Calculated properties

Within DFT (PBE), RbB2C6 (space group Amm2) (constrained to the CsB2C6 lattice) is found to have an average DOS within approximately ±0.2 eV of the Fermi level of 0.228 states/eV per atom.
Within DFT (PBEsol), Sb2V2P3Cl3 (space group Pmm2) is found to have an average DOS within approximately ±0.2 eV of the Fermi level of 0.669 states/eV per atom, a near-E_F spin polarization of 39.91 % and a highest spin magnetic moment among all atomic sites of 1.713 μ_B.
Within vdW-DF-cx, the vanadium niobium sulfide VNbS4 (space group P-6m2) (under biaxial strain of -1.2% in the (0001) plane) is found to have an average DOS within approximately ±0.2 eV of the Fermi level of 0.632 states/eV per atom, a near-E_F spin polarization of -15.22 % and a highest spin magnetic moment among all atomic sites of 0.952 μ_B.
Within PBE+D3(BJ), MoReS2Se2 (space group P-6m2) is found to have an average DOS within approximately ±0.2 eV of the Fermi level of 0.385 states/eV per atom.
Within rev-vdW-DF2, Si3CSn2 (space group P3m1) is found to have an average DOS within approximately ±0.2 eV of the Fermi level of 0.144 states/eV per atom.
Within DFT-LDA, SnSi4C (space group P3m1) (-0.8% biaxial strain in the (0001) plane) is found to have an average DOS within approximately ±0.2 eV of the Fermi level of 0.215 states/eV per atom.
Within DFT (PBEsol), TaC (tantalum carbide) (space group P63/mmc) is found to have an average DOS within approximately ±0.2 eV of the Fermi level of 0.415 states/eV per atom and a mean Fermi velocity ⟨v_F⟩ of 6.362 10⁵ m/s.
Within RPBE, monoclinic barium bismuthate (space group C2/m) ([010], [001] shear strain component = +2.25%) (remark: doubtful) is found to have an average DOS within approximately ±0.2 eV of the Fermi level of 0.088 states/eV per atom.
Within DFT-LDA, Pt2Co2SiGe3 (space group Pm) is found to have an average DOS within approximately ±0.2 eV of the Fermi level of 0.223 states/eV per atom.
HfSnSe2Te2 (space group P2/m) was studied in DFT-LDA, where its average DOS within approximately ±0.2 eV of the Fermi level equals 0.441 states/eV per atom.
Within DFT-LDA, ZrTi3Si2Ge2 (space group Pmm2) (pressure: 12 GPa) is found to have an average DOS within approximately ±0.2 eV of the Fermi level of 0.550 states/eV per atom.
BaTaO3 (space group Pm-3m) (-2% biaxial strain in the (111) plane) was studied in r2SCAN meta-GGA, where its average DOS within approximately ±0.2 eV of the Fermi level equals 0.226 states/eV per atom, its strain-induced change in total energy equals 11.44 meV per atom and its avg. in-plane stress (+ = tension) equals -6.529 GPa.
LaNi2Si2 (space group I4/mmm) (at 3 GPa) was studied in LDA (VWN), where its average DOS within approximately ±0.2 eV of the Fermi level equals 0.769 states/eV per atom.
Within r2SCAN meta-GGA, the silver magnesium nitride AgMgN (space group P63/mmc) (remark: doubtful) is found to have an average DOS within approximately ±0.2 eV of the Fermi level of 0.138 states/eV per atom.
TaWCSi (space group R3m) (under biaxial strain of -1% in the (0001) plane) was studied in r2SCAN meta-GGA, where its average DOS within approximately ±0.2 eV of the Fermi level equals 0.688 states/eV per atom and its mean Fermi velocity ⟨v_F⟩ equals 4.372 10⁵ m/s.
Within r2SCAN meta-GGA, Mn3Al (space group Fm-3m) (remark: not the ground state) is found to have an average DOS within approximately ±0.2 eV of the Fermi level of 0.677 states/eV per atom, a mean Fermi velocity ⟨v_F⟩ of 2.425 10⁵ m/s, a near-E_F spin polarization of 47.57 % and a highest spin magnetic moment among all atomic sites of 2.842 μ_B.
Within DFT-LDA, the barium titanium ruthenium oxide Ba2TiRuO6 (space group P4/mmm) is found to have an average DOS within approximately ±0.2 eV of the Fermi level of 0.393 states/eV per atom, an isotropic shear modulus μ (Hill approximation) of 118.3 GPa, an isotropic Young's modulus in the Voigt–Reuss–Hill (VRH) scheme of 297.3 GPa, an elastic constant C11 of 349.2 GPa, an elastic constant C12 of 124.6 GPa and an elastic constant C13 of 126.2 GPa.
intermetallic Nb3Ga2 (space group P4/mbm) was studied in DFT (PBE), where its average DOS within approximately ±0.2 eV of the Fermi level equals 0.413 states/eV per atom.
Within revPBE, intermetallic NiPd2Zn (space group P4/mmm) (constrained to the NiCu2Zn lattice) is found to have an average DOS within approximately ±0.2 eV of the Fermi level of 0.836 states/eV per atom, a mean Fermi velocity ⟨v_F⟩ of 3.432 10⁵ m/s, a near-E_F spin polarization of -30.79 % and a highest spin magnetic moment among all atomic sites of 0.519 μ_B.
Within DFT-LDA, LiBi (space group P4/mmm) is found to have an average DOS within approximately ±0.2 eV of the Fermi level of 0.312 states/eV per atom and a mean Fermi velocity ⟨v_F⟩ of 13.46 10⁵ m/s.
Within r2SCAN meta-GGA, ordered Si0.5Ge0.5 (space group I-4m2) is found to have an average DOS within approximately ±0.2 eV of the Fermi level of 0.352 states/eV per atom and a mean Fermi velocity ⟨v_F⟩ of 13.74 10⁵ m/s.
the vanadium niobium carbide VNbC2 (space group P4/mmm) was studied in LDA+SOC, where its average DOS within approximately ±0.2 eV of the Fermi level equals 0.524 states/eV per atom and its mean Fermi velocity ⟨v_F⟩ equals 4.971 10⁵ m/s.
Within DFT (PBE), intermetallic Ti7Nb2 (space group P-6m2) (uniaxially strained by +1.6% along [0001]) is found to have an average DOS within approximately ±0.2 eV of the Fermi level of 1.306 states/eV per atom, a strain-induced change in total energy of 2.063 meV per atom and a uniaxial stress σ (positive in tension) of 3.090 GPa.
Within r2SCAN meta-GGA, a sheet of VSn2S6 (+2% biaxial strain in its plane) is found to have an average DOS within approximately ±0.2 eV of the Fermi level of 0.108 states/eV per atom, a near-E_F spin polarization of 98.15 % and a highest spin magnetic moment among all atomic sites of 1.093 μ_B.
Within r2SCAN meta-GGA, the hafnium platinum nickel silicide HfPtNi2Si4 (space group Pm) is found to have an average DOS within approximately ±0.2 eV of the Fermi level of 0.384 states/eV per atom.
Within rev-vdW-DF2, AgF (silver fluoride) (space group I4/mmm) (constrained to the HgF lattice) is found to have an average DOS within approximately ±0.2 eV of the Fermi level of 0.774 states/eV per atom and a mean Fermi velocity ⟨v_F⟩ of 1.136 10⁵ m/s.
Within DFT (PBEsol), Zr2NbC (space group P63/mmc) is found to have an average DOS within approximately ±0.2 eV of the Fermi level of 0.909 states/eV per atom.
intermetallic AuCuSn8 (space group C222) (under biaxial strain of +1% in the (001) plane) was studied in optB88-vdW, where its average DOS within approximately ±0.2 eV of the Fermi level equals 0.476 states/eV per atom, its strain-induced change in total energy equals 1.549 meV per atom and its avg. in-plane stress (+ = tension) equals 0.881 GPa.
TaSiC2 (space group P3m1) was studied in r2SCAN meta-GGA, where its average DOS within approximately ±0.2 eV of the Fermi level equals 0.460 states/eV per atom and its mean Fermi velocity ⟨v_F⟩ equals 3.325 10⁵ m/s.
Within DFT (PBE), the hafnium zirconium titanium nitride HfZrTiN3 (space group P3m1) (uniaxially strained by -0.5% along [0001]) is found to have an average DOS within approximately ±0.2 eV of the Fermi level of 0.352 states/eV per atom, a strain-induced change in total energy of 0.260 meV per atom and a uniaxial stress σ (positive in tension) of -1.591 GPa.
Within DFT (PBEsol), the lead bismuth tantalum oxide Pb2BiTaO6 (space group P4/mmm) is found to have an average DOS within approximately ±0.2 eV of the Fermi level of 0.196 states/eV per atom.
Hf4TiN5 (space group I4/mmm) (+0.5% biaxial strain in the (001) plane) was studied in DFT-LDA, where its average DOS within approximately ±0.2 eV of the Fermi level equals 0.351 states/eV per atom, its strain-induced change in total energy equals 1.396 meV per atom and its avg. in-plane stress (+ = tension) equals 3.700 GPa.